r²SCAN run on InGaNSb [R3m], point defect Co_Ga, 1-in-7 replacement (remark: doubtful) finished: density of states N(E) averaged over approximately E_F ± 0.4 eV = 0.179 states/eV per atom
LDA run on ZrNi5 [F-43m], point defect V_Zr^{0}, 24-atom host supercell (remark: doubtful) finished: density of states N(E) averaged over approximately E_F ± 0.4 eV = 1.361 states/eV per atom
r²SCAN run on NbMoN2 [Pmm2], point defect C_N (next to 2 Mo and 4 Nb), 12.5% C substitution finished: density of states N(E) averaged over approximately E_F ± 0.4 eV = 0.317 states/eV per atom
PBEsol run on Fe2Co3Ni3 [P-4m2], point defect Li_Ni (next to 4 Co, 4 Fe and 4 Ni), 16.7% Li substitution finished: density of states N(E) averaged over approximately E_F ± 0.4 eV = 0.916 states/eV per atom, spin polarization near E_F = -40.84 %, total magnetic moment per cell = 22.25 μB, largest on-site spin moment = 2.678 μB